When the Ge_Si defect (next to 6 Ni and 3 Pd) in PdNiSi [P31m] (1 of 9 replaced) is calculated with rev-vdW-DF2, the electronic DOS in a window of about ±0.4 eV centered on the Fermi energy is 0.286 states/eV per atom.